Computed values

DFT (r2SCAN) run on HfNi6Sn (P4/mmm, tetragonal) (remark: metallic, and in good metals electrons carry most of the heat) finished: electronic thermal conductivity κe at 300 K estimated using the Wiedemann-Franz law = 40 W/(m K), Pugh's ratio B/G = 2.05, longitudinal speed of sound = 5.44 km s⁻¹, sound velocity vT (shear mode) = 2.96 km s⁻¹, Debye-averaged speed of sound = 3.30 km s⁻¹, ΘD = 423 K, minimum lattice thermal conductivity = 1.2 W/(m K)
DFT (r2SCAN) run on SrRhAl4Si2 (P4/mmm) (remark: metallic, and in good metals electrons carry most of the heat) finished: electronic thermal conductivity κe at 300 K estimated using the Wiedemann-Franz law = 27 W/(m K), Pugh's ratio B/G = 1.61, longitudinal speed of sound = 6.60 km s⁻¹, sound velocity vT (shear mode) = 3.85 km s⁻¹, Debye-averaged speed of sound = 4.27 km s⁻¹, ΘD = 482 K, minimum lattice thermal conductivity = 1.1 W/(m K)